hexagonal ordered Hf0.5Zr0.5 (space group P-6m2, hexagonal) by DFT (PBEsol) -> volume 22 Å³/atom
orthorhombic AgCuO4 (space group Imma, orthorhombic) by DFT (PBEsol) -> volume 13 Å³/atom